{"formula": "beta-Ga2O3", "sg": "C2/m", "case": "As on O's site, on the O site with 3 Ga neighbours at a mean 1.91 Å, net spin 0 μB at charge +3 and 1 μB at charge +2, in a metastable form at charge +3", "xc": "DFT-r2SCAN", "remark": "it has rearranged away from the named sites; one charge is never the lowest (negative U); the host also self-traps holes; such barriers missed their lab check, and real ones can be far lower", "classical hole trapping barrier from configuration-coordinate potential energy curves, defect charge +2 before capture [eV]": 0.01}